First-principles data

NbAl3 [I4/mmm], D0₂₂, uniaxial deformation normal to (110) with the transverse lattice clamped by DFT (r2SCAN) -> length of the most stretched Nb–Al bond at 15% tensile strain 3.116 Å, length of the most stretched Nb–Al bond at 18% tensile strain 3.197 Å, length of the most stretched Nb–Al bond at 21% tensile strain 3.279 Å, length of the most stretched Nb–Al bond at 24% tensile strain 3.360 Å, length of the most stretched Nb–Al bond at 27% tensile strain 3.441 Å